DFT results

1. LiCrSnSe$_{4}$ (space group #10), transition: Néel: PBE force theorem, mean field mean-field Néel temperature by the force theorem 153 K